Calculated properties

Q: What does r2SCAN give for InP in F-43m (in shear on (001) along [110], other stresses relaxed)?
A: The distance between the In-P neighbours that the load stretches most (at 0% shear strain) is 2.558 Å, the distance between the In-P neighbours that the load stretches most (at 1.4% shear strain) is 2.563 Å, the distance between the In-P neighbours that the load stretches most (at 3.5% shear strain) is 2.572 Å, the distance between the In-P neighbours that the load stretches most (at 7% shear strain) is 2.589 Å, the distance between the In-P neighbours that the load stretches most (at 10.5% shear strain) is 2.607 Å and the distance between the In-P neighbours that the load stretches most (at 14% shear strain) is 2.627 Å.